DFT results

bare Ge(111), with adatoms and rest atoms (2×2), recoil ejection of Ge from the surface, kick along the outward normal to the Ge atom, which has 4 Ge-Ge bonds to the surface and is outermost, 1.66 nm² cell at 0 K
functional: PBEsol on r²SCAN geometries
remark: the same calculation in r2SCAN missed its lab check on differences between elements' cohesive energies
frozen-atom removal energy (to take neutral Ge far away with every atom frozen): 5.32 eV

bare p(2×2) buckled-dimer (100) surface of silicon modified by adding 6.8 HF per square nanometer, recoil ejection of H from the surface, H coordinated to 1 Si of the surface, topmost atom 1.88 Å higher, H kicked straight out along the normal, lateral cell area 1.18 nm², 0 K
functional: r2SCAN
remark: this method missed its lab check on differences between elements' cohesive energies
frozen-atom removal energy (to take neutral H far away with every atom frozen): 3.51 eV

monoclinic HfO2(-111), initially bare, with O replaced by S at 0.8 per nm², recoil ejection of S from the surface, 1.31 nm² slab at 0 K, outermost S launched along the outward normal, 3 bonds to substrate Hf
functional: RPBE on r²SCAN geometries
remark: not checked against measurements
frozen-atom removal energy (to take neutral S far away with every atom frozen): 7.16 eV

amorphous SiO2 with Si-CH3 at a density of 4.1 nm⁻², recoil ejection of Si(CH3) from the surface, Si(CH3) recoiling as a unit along the outward normal, bound to the surface by 3 Si–O bonds, its Si initially 2.25 Å below the uppermost atom, 1.45 nm² supercell at 0 K
functional: HSE06 on r²SCAN geometries
remark: not checked against measurements; a learned potential made the glass
frozen-atom removal energy (to take neutral Si(CH3) far away with every atom frozen): 15.26 eV

pristine Al(111) after an uptake of 3.6 Br atoms nm⁻², recoil ejection of Br from the surface, 0.83 nm² slab at 0 K, outermost Br launched along the outward normal, 1 bond to substrate Al
functional: r²SCAN+rVV10 on r²SCAN geometries
remark: the same calculation in r2SCAN missed its lab check on differences between elements' cohesive energies
frozen-atom removal energy (to take neutral Br far away with every atom frozen): 3.23 eV

initially bare TiN(100) with 8.4 O_N substitutions per nm², recoil ejection of TiO from the surface, collective outward-normal kick to TiO including bridging ligands, 2 Ti-N, 2 Ti-O and 4 O-Ti surface bonds, Ti 0.36 Å below the highest atom, 0.71 nm² cell, 0 K
functional: r²SCAN+rVV10 on r²SCAN geometries
remark: not checked against measurements
frozen-atom removal energy (to take neutral TiO far away with every atom frozen): 11.17 eV

initially bare Mo(110), then modified (added H: 7.2 per nm²), recoil ejection of Mo from the surface, kick along the outward normal to the Mo atom, which has 10 Mo-Mo and 2 Mo-H bonds to the surface and lies 1.11 Å below the highest atom, 0.84 nm² cell at 0 K
functional: r2SCAN
remark: this method missed its lab check on differences between elements' cohesive energies
frozen-atom removal energy (to take neutral Mo far away with every atom frozen): 7.60 eV

adsorbate-free MgO(100), recoil ejection of O from the surface, highest-lying O (5 O-Mg bonds to the surface) kicked 50° from the outward normal at a random open azimuth, 1.41 nm² in-plane cell, 0 K
functional: RPBE on r²SCAN geometries
remark: not checked against measurements
frozen-atom removal energy (to take neutral O far away with every atom frozen): 8.68 eV